Calculated properties

Cu$_4$Sb$_4$Sr (I4/m, no. 87), lattice fixed to that of SrAu$_4$Sb$_4$ | PBEsol | DOS within ~0.2 eV of E$_F$: 0.413 states/eV per atom
CaRuC (P4/nmm), at 3 GPa | AM05 | DOS within ~0.2 eV of E$_F$: 0.496 states/eV per atom
MoP$_2$Sb$_2$W (Cm, no. 8) | PBEsol | DOS within ~0.2 eV of E$_F$: 0.219 states/eV per atom
C$_2$Si$_3$ (Imma, no. 74) | LAK | DOS within ~0.2 eV of E$_F$: 0.177 states/eV per atom
FeNiPdPt (P2/m, no. 10) | PBEsol+SOC | DOS within ~0.2 eV of E$_F$: 0.987 states/eV per atom | max. atomic spin moment m$_s$: 3.017 Bohr magnetons | largest single-atom μ$_{orb}$ (magnitude): 0.087 Bohr magnetons
AlMn$_2$Zn (P4/mmm, no. 123) | AM05 | DOS within ~0.2 eV of E$_F$: 0.605 states/eV per atom | ⟨v$_F$⟩: 3.399 10⁵ m/s | spin polarisation near the Fermi level: -31.48 % | max. atomic spin moment m$_s$: 2.509 Bohr magnetons
alpha-Cr, +2.25% shear deformation between [001] and [110] | PBEsol | DOS within ~0.2 eV of E$_F$: 0.695 states/eV per atom | ⟨v$_F$⟩: 5.327 10⁵ m/s | elastic strain energy: 1.715 meV/atom | shear stress τ: 2.317 GPa
GaNNb$_3$ (Cmcm, no. 63), -0.8% biaxial strain parallel to (001) | r2SCAN | DOS within ~0.2 eV of E$_F$: 0.470 states/eV per atom | elastic strain energy: 2.276 meV/atom | mean in-plane stress σ$_∥$ (positive = tensile): -3.191 GPa
CuNi (Pm$\bar{3}$m, no. 221) | r2SCAN-L | DOS within ~0.2 eV of E$_F$: 1.618 states/eV per atom | ⟨v$_F$⟩: 1.822 10⁵ m/s | spin polarisation near the Fermi level: -51.52 % | max. atomic spin moment m$_s$: 0.195 Bohr magnetons
NbNiSi$_3$ (Cmmm, no. 65), +0.8% [001] uniaxial strain | r2SCAN | DOS within ~0.2 eV of E$_F$: 0.470 states/eV per atom | elastic strain energy: 0.567 meV/atom | uniaxial stress (tension positive): 1.641 GPa
CoFe$_3$Pt$_4$ (P4/mmm, no. 123) | r2SCAN | DOS within ~0.2 eV of E$_F$: 0.597 states/eV per atom | spin polarisation near the Fermi level: -51.78 % | max. atomic spin moment m$_s$: 3.178 Bohr magnetons
L12 PdCu3 (Pm-3m), -3% uniaxial strain along [111] | r2SCAN | DOS within ~0.2 eV of E$_F$: 0.322 states/eV per atom | ⟨v$_F$⟩: 7.656 10⁵ m/s | elastic strain energy: 7.390 meV/atom | uniaxial stress (tension positive): -6.669 GPa
AuCd-type MoPt, +3% biaxial strain parallel to (001) | HSEsol | DOS within ~0.2 eV of E$_F$: 0.525 states/eV per atom | ⟨v$_F$⟩: 4.568 10⁵ m/s
ZrTi3Bi2P2 (P3m1) | r2SCAN | DOS within ~0.2 eV of E$_F$: 0.362 states/eV per atom
CdNi$_3$ (I4/mmm, no. 139), lattice fixed to that of Ni$_3$Ga | WC | DOS within ~0.2 eV of E$_F$: 1.298 states/eV per atom | ⟨v$_F$⟩: 1.749 10⁵ m/s | spin polarisation near the Fermi level: -49.33 % | max. atomic spin moment m$_s$: 0.306 Bohr magnetons
YSiGe (P63/mmc) | AM05 (remark: doubtful) | DOS within ~0.2 eV of E$_F$: 0.497 states/eV per atom
V4NiGaC2 (P-6m2) | WC | DOS within ~0.2 eV of E$_F$: 0.634 states/eV per atom
NiAg4Al5 (P3m1) | TPSS | DOS within ~0.2 eV of E$_F$: 0.366 states/eV per atom
Cr7Pb (I4/mmm), on the lattice of Cr7Ga | r2SCAN (remark: doubtful) | DOS within ~0.2 eV of E$_F$: 0.488 states/eV per atom | spin polarisation near the Fermi level: -82.08 % | G$_{Hill}$: 108.3 GPa | isotropic Young's modulus in the Voigt–Reuss–Hill (VRH) scheme: 255.4 GPa | C$_{11}$: 263.1 GPa | C$_{12}$: 34.04 GPa
AgAuTi (I4mm, no. 107) | TM | DOS within ~0.2 eV of E$_F$: 0.488 states/eV per atom | ⟨v$_F$⟩: 2.933 10⁵ m/s | spin polarisation near the Fermi level: 38.81 % | max. atomic spin moment m$_s$: 0.399 Bohr magnetons
As$_3$B$_2$In$_2$N (Amm2, no. 38), under 9 GPa | HSEsol | DOS within ~0.2 eV of E$_F$: 0.239 states/eV per atom
Au$_2$CuPd$_4$Pt (I4/mmm, no. 139) | r2SCAN+rVV10 | DOS within ~0.2 eV of E$_F$: 0.899 states/eV per atom
VPt3 (Pm-3m), +3% biaxial strain in the (001) plane | PBEsol+SOC | DOS within ~0.2 eV of E$_F$: 1.103 states/eV per atom | max. atomic spin moment m$_s$: 1.383 Bohr magnetons | largest single-atom μ$_{orb}$ (magnitude): 0.038 Bohr magnetons; vs experiment: unstrained VPt3 (phase not stated): ordered moment 1 μB (for V, 1.7 K, atomically ordered)
C$_2$Sc$_2$Ta (C2/c, no. 15), -3% biaxial strain parallel to (001) | LDA | DOS within ~0.2 eV of E$_F$: 0.413 states/eV per atom
CaGa (Pnma, no. 62) | PBEsol | DOS within ~0.2 eV of E$_F$: 0.647 states/eV per atom | G$_{Hill}$: 25.79 GPa | isotropic Young's modulus in the Voigt–Reuss–Hill (VRH) scheme: 63.90 GPa | Poisson's ratio (Voigt–Reuss–Hill average): 0.239 | longitudinal wave velocity of the polycrystalline aggregate: 4.590 km/s | aggregate shear-wave velocity V$_S$: 2.688 km/s
Ba$_2$Pb$_4$PdPt (Amm2, no. 38) | r2SCAN+rVV10 | DOS within ~0.2 eV of E$_F$: 0.362 states/eV per atom
TaZn$_7$ (Fm$\bar{3}$m, no. 225), -1.5% [111] uniaxial strain | SCAN | DOS within ~0.2 eV of E$_F$: 0.242 states/eV per atom
MoPt$_2$Se$_6$ (C2/m, no. 12) | rev-vdW-DF2 | DOS within ~0.2 eV of E$_F$: 0.468 states/eV per atom | spin polarisation near the Fermi level: 4.31 % | max. atomic spin moment m$_s$: 1.118 Bohr magnetons
BaO$_3$Ta (Pm$\bar{3}$m, no. 221) | r2SCAN | DOS within ~0.2 eV of E$_F$: 0.236 states/eV per atom | G$_{Hill}$: 101.7 GPa | isotropic Young's modulus in the Voigt–Reuss–Hill (VRH) scheme: 260.0 GPa | C$_{11}$: 377.1 GPa | C$_{12}$: 105.3 GPa | C$_{44}$: 83.63 GPa
AgPPt$_5$ (P4/mmm, no. 123) | PBEsol | DOS within ~0.2 eV of E$_F$: 0.768 states/eV per atom | G$_{Hill}$: 64.08 GPa | isotropic Young's modulus in the Voigt–Reuss–Hill (VRH) scheme: 176.4 GPa | C$_{11}$: 302.9 GPa | C$_{12}$: 234.2 GPa | C$_{13}$: 185.7 GPa
Pt$_2$Si$_3$ (P6$_3$/mmc, no. 194), under 4 GPa | PBEsol | DOS within ~0.2 eV of E$_F$: 0.277 states/eV per atom
IrRu$_5$W$_2$ (Amm2, no. 38) | HSE06 | DOS within ~0.2 eV of E$_F$: 0.598 states/eV per atom | G$_{Hill}$: 217.1 GPa | isotropic Young's modulus in the Voigt–Reuss–Hill (VRH) scheme: 543.1 GPa | Poisson's ratio (Voigt–Reuss–Hill average): 0.251 | longitudinal wave velocity of the polycrystalline aggregate: 6.400 km/s | aggregate shear-wave velocity V$_S$: 3.691 km/s